First-principles data

tetragonal Cr4HfZn3 [#123]
functional: PET-OMat-S (machine-learned potential)
remark: not the ground state
formation energy from the elements: 0.28 eV per atom

Ba2LaTaO6 [C2/m]
functional: HSE06
formation energy from the elements: -3.24 eV per atom

Sc5Sb4Te [I4/m]
functional: SOGGA
formation energy from the elements: -1.03 eV per atom

tetragonal AgCd2Pt3 [#123]
functional: optB88-vdW
remark: doubtful: it includes the strain energy of another functional's geometry
formation energy from the elements: -0.23 eV per atom

trigonal Al3As2In3Sb4 [#156]
functional: PBEsol
formation energy from the elements: -0.12 eV per atom

rhombohedral Cd4HgSe2Te3 [#160]
functional: SOGGA
remark: doubtful: it includes the strain energy of another functional's geometry
formation energy from the elements: -0.33 eV per atom

rhombohedral Se8TaZr3 [#166]
functional: HSE06
remark: doubtful: it includes the strain energy of another functional's geometry
formation energy from the elements: -1.34 eV per atom

C4GeSi7 [P3m1]
functional: r2SCAN
formation energy from the elements: 0.68 eV per atom

monoclinic C3HClO3 [#14]
functional: rVV10
formation energy from the elements: -0.64 eV per atom

monoclinic Ge2La2Te7 [#12]
functional: PBEsol
formation energy from the elements: -0.50 eV per atom

orthorhombic NiO3Sc [#62]
functional: r2SCAN
remark: doubtful: the cells may be in different spin or electronic states, so their differences needn't come from the stated change
formation energy from the elements: -2.47 eV per atom

orthorhombic MgSeTe3Zn3 [#38]
functional: PBEsol
formation energy from the elements: -0.52 eV per atom

AgZnF3 [Pm-3m]
functional: r2SCAN
formation energy from the elements: -2.00 eV per atom

trigonal Se7TeVW3 [#156]
functional: SCAN
remark: doubtful: it includes the strain energy of another functional's geometry
formation energy from the elements: -0.52 eV per atom

hexagonal AlC2InNb4 [#187]
functional: RPA@r2SCAN
formation energy from the elements: -0.56 eV per atom

trigonal CsF6LiZr [#149]
functional: HSE06
formation energy from the elements: -3.58 eV per atom

monoclinic LiNaRu2S6 [#5]
functional: vdW-DF2
remark: doubtful: it includes the strain energy of another functional's geometry
formation energy from the elements: -0.58 eV per atom

tetragonal AlP5Sb4 [#119]
functional: PBEsol
formation energy from the elements: 0.24 eV per atom

cubic Bi2CdSn [#225]
functional: PBEsol
formation energy from the elements: 0.09 eV per atom

monoclinic MgSn3Sr2 [#8]
functional: vdW-DF3-opt1
formation energy from the elements: -0.57 eV per atom

In4S3Se2Te [Cm]
functional: r2SCAN+D3(BJ)
remark: doubtful: it includes the strain energy of another functional's geometry
formation energy from the elements: -0.65 eV per atom

triclinic Ag2CdS2Se2Sn [#1]
functional: WC
remark: doubtful: it includes the strain energy of another functional's geometry
formation energy from the elements: -0.22 eV per atom

rhombohedral LaNa3S3 [#148]
functional: PBEsol
formation energy from the elements: -1.46 eV per atom

monoclinic F34Fe7Pb7 [#12]
functional: HSE06
remark: not the ground state
formation energy from the elements: -2.56 eV per atom

B2 TaRu [Pm-3m]
functional: OFR2
formation energy from the elements: -0.26 eV per atom

orthorhombic As2S2Se [#58]
functional: r2SCAN
formation energy from the elements: -0.01 eV per atom

tetragonal Co8Mn [#139]
functional: PBEsol
formation energy from the elements: 0.06 eV per atom

trigonal C3N3Ta4V2 [#156]
functional: PET-OMat-S (machine-learned potential)
formation energy from the elements: -0.73 eV per atom

monoclinic CFe2Ge2Y2 [#12]
functional: LDA
remark: doubtful: it includes the strain energy of another functional's geometry
formation energy from the elements: -0.75 eV per atom

hexagonal AsLiSr [#194]
functional: LDA
formation energy from the elements: -1.08 eV per atom

cubic GeRe3 [#223]
functional: MACE-MPA-0 (machine-learned potential)
formation energy from the elements: 0.44 eV per atom

trigonal CdGeO6Te [#149]
functional: SevenNet-l3i5 (machine-learned potential)
formation energy from the elements: -1.28 eV per atom